| compound | space group | case | functional | remark | result |
|---|---|---|---|---|---|
| Cu$_{2}$VS$_{4}$ | P-42m, #111 | +1.6% biaxial strain in the (001) plane | r2SCAN+rVV10 | - | DOS within ~0.2 eV of E$_{F}$ 0.767 states/eV per atom |
| BaLi$_{2}$AgZn | I4mm, #107 | - | AM05 | - | DOS within ~0.2 eV of E$_{F}$ 0.538 states/eV per atom |
| Fe$_{2}$CoPtNi$_{2}$ | P4mm, #99 | -2.4% biaxial strain in the (110) plane, other dimensions held | optB88-vdW | - | DOS within ~0.2 eV of E$_{F}$ 1.010 states/eV per atom; spin polarization near the Fermi level -56.67 %; largest local magnetic moment (spin contribution) 2.612 μB |
| TaNbW2 | Imm2 | - | DFT-LDA | - | DOS within ~0.2 eV of E$_{F}$ 0.636 states/eV per atom; average Fermi velocity 6.113 10⁵ m/s |
| Ti$_{3}$Nb$_{2}$Zn | Cmmm, #65 | on the lattice of Ti3Mo2Zn | SG4 | - | DOS within ~0.2 eV of E$_{F}$ 1.258 states/eV per atom |
| CuAu$_{5}$ | Cmmm, #65 | - | DFT (PBEsol) | - | DOS within ~0.2 eV of E$_{F}$ 0.267 states/eV per atom |
| LaSc$_{2}$Zn | P4mm, #99 | - | DFT (PBEsol) | - | DOS within ~0.2 eV of E$_{F}$ 1.395 states/eV per atom; average Fermi velocity 2.050 10⁵ m/s; Hill-averaged shear modulus G$_{H}$ 25.93 GPa; E$_{Hill}$ 66.80 GPa; elastic stiffness coefficient c$_{11}$ 84.15 GPa; elastic stiffness coefficient c$_{12}$ 23.92 GPa |
| Pb$_{2}$Hg$_{2}$SeTe$_{3}$ | R-3m, #166 | on the lattice of Pb2Sn2SeTe3 | DFT (PBEsol) | doubtful | DOS within ~0.2 eV of E$_{F}$ 0.296 states/eV per atom |
| MgSc3Pd2 | P4/mmm | - | hybrid DFT (HSE06) | - | DOS within ~0.2 eV of E$_{F}$ 0.485 states/eV per atom; Hill-averaged shear modulus G$_{H}$ 42.37 GPa; E$_{Hill}$ 107.9 GPa; elastic stiffness coefficient c$_{11}$ 155.3 GPa; elastic stiffness coefficient c$_{12}$ 66.78 GPa; elastic stiffness coefficient c$_{13}$ 51.63 GPa |
| NiAuCu$_{2}$ | R3m, #160 | - | hybrid DFT (HSE06) | - | DOS within ~0.2 eV of E$_{F}$ 0.274 states/eV per atom; spin polarization near the Fermi level -15.46 %; largest local magnetic moment (spin contribution) 1.165 μB |
| HfPdCuGe$_{2}$ | I-4m2, #119 | - | HSE03 | - | DOS within ~0.2 eV of E$_{F}$ 0.209 states/eV per atom |
| SnAgGe | F-43m, #216 | - | DFT (PBEsol) | - | DOS within ~0.2 eV of E$_{F}$ 0.560 states/eV per atom; elastic stiffness coefficient c$_{11}$ 85.85 GPa; elastic stiffness coefficient c$_{12}$ 68.68 GPa; elastic stiffness coefficient c$_{44}$ -9.07 GPa |
| YAg5 | F-43m | - | DFT-LDA | - | DOS within ~0.2 eV of E$_{F}$ 0.551 states/eV per atom |
| Al$_{3}$Ti$_{3}$In$_{2}$ | Amm2, #38 | on the lattice of Mg3Ti3In2 | DFT (PBEsol) | - | DOS within ~0.2 eV of E$_{F}$ 0.829 states/eV per atom; spin polarization near the Fermi level -3.75 %; largest local magnetic moment (spin contribution) 0.281 μB |
| ScGe$_{2}$SbSe$_{5}$ | P3m1, #156 | - | rev-vdW-DF2 | - | DOS within ~0.2 eV of E$_{F}$ 0.227 states/eV per atom |
| Sr2NiCuSb2 | P-6m2 | +2.4% biaxial strain in the (0001) plane, other dimensions held | hybrid DFT (HSE06) | - | DOS within ~0.2 eV of E$_{F}$ 0.268 states/eV per atom; elastic strain energy 14.69 meV atom⁻¹; half-trace of the in-plane stress tensor (compression negative) 3.564 GPa |
| WNi | Cmcm, #63 | - | hybrid DFT (HSE06) | - | DOS within ~0.2 eV of E$_{F}$ 0.548 states/eV per atom |
| BaCuAs | P6$_{3}$/mmc, #194 | - | DFT (r2SCAN) | - | DOS within ~0.2 eV of E$_{F}$ 0.069 states/eV per atom |
| TiWPtAl$_{3}$ | Amm2, #38 | - | DFT (r2SCAN) | - | DOS within ~0.2 eV of E$_{F}$ 0.331 states/eV per atom |
| MgNb$_{2}$Ni$_{3}$ | P4/mmm, #123 | -0.8% biaxial strain in the (001) plane | PBEsol+SOC | - | DOS within ~0.2 eV of E$_{F}$ 0.683 states/eV per atom |
| LaAuZn2Sn | I4mm | on the lattice of SrAuZn2Sn | MGGAC | - | DOS within ~0.2 eV of E$_{F}$ 0.400 states/eV per atom |
| hexagonal close-packed aluminum | - | - | HISS | doubtful: the k-mesh, or the interpolation on it, may be too coarse | DOS within ~0.2 eV of E$_{F}$ 0.354 states/eV per atom |
| MoSi2-type Ti2Pd | I4/mmm | -3% biaxial strain in the (100) plane | hybrid DFT (HSE06) | - | DOS within ~0.2 eV of E$_{F}$ 0.479 states/eV per atom; average Fermi velocity 5.520 10⁵ m/s; elastic strain energy 24.38 meV atom⁻¹; half-trace of the in-plane stress tensor (compression negative) -8.155 GPa |
| Rh$_{2}$PtNiAl$_{4}$ | R-3m, #166 | +4.5% shear strain between [1-100] and [0001] | DFT-LDA | - | DOS within ~0.2 eV of E$_{F}$ 0.496 states/eV per atom |
| Hf3ON | R3m | on the lattice of Hf3CN | hybrid DFT (HSE06) | - | DOS within ~0.2 eV of E$_{F}$ 0.294 states/eV per atom |
| PdAuIn$_{2}$ | P-3m1, #164 | -3% biaxial strain in the (0001) plane | r2SCAN-L | - | DOS within ~0.2 eV of E$_{F}$ 0.503 states/eV per atom; average Fermi velocity 7.979 10⁵ m/s; elastic strain energy 10.95 meV atom⁻¹; half-trace of the in-plane stress tensor (compression negative) -2.102 GPa |
| ScTaC$_{2}$ | R-3m, #166 | - | HSE12 | - | DOS within ~0.2 eV of E$_{F}$ 0.087 states/eV per atom |
| ZrNiP | P-6m2, #187 | - | rSCAN | - | DOS within ~0.2 eV of E$_{F}$ 0.574 states/eV per atom; average Fermi velocity 4.008 10⁵ m/s |
| Ir3ZnGa2 | P4/mmm | - | DFT (r2SCAN) | - | DOS within ~0.2 eV of E$_{F}$ 0.172 states/eV per atom; Drude plasma energy ħω_p averaged over directions 5.918 eV; intraband plasma frequency ω$_{p}$ (E ∥ ab) 6.046 eV; c-axis unscreened plasma energy 5.652 eV; direction-averaged ρλ 15.07 10⁻¹⁶ Ω m²; ρλ perpendicular to the c-axis 14.28 10⁻¹⁶ Ω m² |
| zirconium monosulfide | P4/nmm, #129 | -0.8% biaxial strain in the (110) plane | DFT (r2SCAN) | - | DOS within ~0.2 eV of E$_{F}$ 0.644 states/eV per atom; elastic strain energy 2.232 meV atom⁻¹; half-trace of the in-plane stress tensor (compression negative) -2.561 GPa |
| quaternary Heusler CrFeCoGa | - | - | DFT (PBEsol) | - | DOS within ~0.2 eV of E$_{F}$ 1.028 states/eV per atom; average Fermi velocity 1.002 10⁵ m/s; spin polarization near the Fermi level 94.82 %; Hill-averaged shear modulus G$_{H}$ 62.87 GPa; E$_{Hill}$ 172.4 GPa; elastic stiffness coefficient c$_{11}$ 250.8 GPa |
| MnLi5 | Cmmm | - | DFT-LDA | not the ground state | DOS within ~0.2 eV of E$_{F}$ 0.814 states/eV per atom; spin polarization near the Fermi level -43.56 %; largest local magnetic moment (spin contribution) 3.927 μB |